DFT results

At the AMSET without the carriers' screening of phonons (r²SCAN's bands fitted to HSE06's, with spin-orbit coupling) level, SrGa4Se7 [Pmn21] shows a share of polar phonons in the pure crystal's scattering of holes at 900 K of 86 %, a ratio of the best axis's peak power factor with holes at 900 K by AMSET to the worst axis's at that doping of 4.2, a peak power factor with holes at 900 K by AMSET along the best axis of 3.1 μW/(cm K²), a conductivity with 10¹⁹ holes per cm³ at 900 K by AMSET of 1 S/cm and a mobility with 10¹⁹ holes per cm³ at 900 K by AMSET of 1 cm²/(V s).